Task: estimate the DFT-r2SCAN result for Hf5ZrFeAs2 (Amm2).
Answer: bulk modulus B0 142 GPa

Task: estimate the DFT-HSE06 result for the neutral carbon vacancy (site 3 of 5) in Si6C5Ge (Pm) (supercell of 24 atoms).
Answer: average DOS within approximately ±0.4 eV of the Fermi level 0.084 states/eV per atom

Q: What does MS-PBEl give for SrPd2Sb (Pnma)?
A: The average DOS within approximately ±0.4 eV of the Fermi level is 0.321 states/eV per atom.

Q: What does r²SCAN+rVV10 give for the (100) surface of Sr2IrNiO6 (I4/m) (8.2 Å film)?
A: The net magnetic moment μ is 0.39 μB per atom.

Q: What does DFT-r2SCAN give for Nb8Au(100) surface (I4/mmm) (9.7 Å thick)?
A: The mean distance to the closest neighbouring atom is 2.752 angstrom, the slab thickness between the outermost nuclei is 8.136 angstrom and the shortest nearest-neighbor distance is 2.638 angstrom.

Q: What does DFT-PBEsol give for a neutral sodium-on-titanium antisite in NaTi2Cl6 (P-31m) (27-atom cell, μi = μi(pure element)) (remark: doubtful: it relaxed to a cell whose proportions differ from the given one's by over 8%)?
A: The formation energy E_f is -0.33 eV.

Task: estimate the DFT-PBEsol result for Ba2CaF6 (Immm) (remark: without LO-TO splitting).
Answer: highest-frequency Γ mode without LO–TO splitting 331 cm-1

Task: estimate the DFT-r2SCAN result for Lu2NBi (P4/nmm).
Answer: average DOS within approximately ±0.4 eV of the Fermi level 0.082 states/eV per atom

Q: What does r²SCAN+SOC give for a bismuth dopant on an antimony site in AuSnSb (F-43m) (1 out of 8)?
A: The average DOS within approximately ±0.4 eV of the Fermi level is 0.369 states/eV per atom.

Q: What does DFT-r2SCAN give for NaPbIrH6 (F-43m)?
A: The atomic volume is 11.4 Å³/atom.

Task: estimate the DFT-r2SCAN result for the neutral copper vacancy in copper(I) tetrathiophosphate (P-43m) (supercell of 32 atoms).
Answer: average DOS within approximately ±0.4 eV of the Fermi level 0.358 states/eV per atom

Q: What does BEEF-vdW give for a palladium dopant on a cobalt site in CoPt6In (Pmmm) (1 out of 4)?
A: The average DOS within approximately ±0.4 eV of the Fermi level is 1.004 states/eV per atom, the DOS spin polarization near EF is -5.74 %, the total spin magnetic moment of the cell is 2.774 μ_B and the largest local spin magnetic moment μ_spin is 2.102 μ_B.